DFT results

Within r2SCAN+rVV10, Fd-3m Y2Ti2O7(110) on P-3m1 Ba3MgNb2O9(11-20) is found to have a work of separation (WoS) of 1.16 J/m2, a shortest interatomic distance across the interface of 1.99 Å and a potential step due to the interface dipole of -0.26 eV.

P-4m2 InGaSb2(100) [zincblende (110)] on I-42d ZnGeAs2(110) was studied in r2SCAN+rVV10, where its work of separation (WoS) equals 0.85 J/m2, its shortest interatomic distance across the interface equals 2.42 Å and its potential step due to the interface dipole equals -0.35 eV.

Al3Sc(111)/Ti5Si3(10−10) (Mn5Si3 type) was studied in r2SCAN+rVV10, where its interfacial cleavage energy equals 2.71 J/m2, its work of adhesion (capped at twice the metal surface energy) equals 2.71 J/m2, its angle of contact equals 36 degrees and its interface distance d_int equals 1.92 Å.

P21/m Pt6Si5(001) on I4/mcm CuAl2(110) was studied in r2SCAN+rVV10, where its work of separation (WoS) equals 3.02 J/m2, its shortest interatomic distance across the interface equals 2.39 Å and its contact potential across the interface equals 0.50 eV.

Within r2SCAN+rVV10, I4/mcm V5Si3(110) on Amm2 BaTiO3(010) (remark: this method failed a lab check: work of separation) is found to have a work of separation (WoS) of 2.28 J/m2.

P4/mmm NbIr(110) on Fm-3m Ac(100) was studied in r2SCAN+rVV10, where its work of separation (WoS) equals 2.87 J/m2, its shortest interatomic distance across the interface equals 2.83 Å and its contact potential across the interface equals 2.04 eV.

R-3m Ca2PI(0001) with an I4/mmm Sr4P2O(101) overlayer was studied in r2SCAN+rVV10, where its work of separation (WoS) equals 0.24 J/m2, its shortest interatomic distance across the interface equals 3.45 Å and its potential step due to the interface dipole equals -0.56 eV.

Within r2SCAN+rVV10, I-42d ZnGeAs2(110) with an Im-3m Nb(110) overlayer (remark: this method failed a lab check: work of separation) is found to have a work of separation (WoS) of 2.80 J/m2.